DFT results

HSE06 run on BaWTeO5F2 in No. 14, oxygen-on-fluorine antisite, 4e Wyckoff site, (x, y, z) = (0.42, 0.03, 0.6) finished: transition level above valence band (+1/-1) = 1.36 eV, transition level below conduction band (+1/-1) = 3.17 eV
r²SCAN run on monoclinic HfO2 in No. 14, lanthanum–lithium complex (La_Hf–Li_i) (remark: some electrons of La_Hf–Li_i(-1) may be the host's own; some electrons of La_Hf–Li_i(-2) may be the host's own) finished: transition level above valence band (-1/-2) = 4.77 eV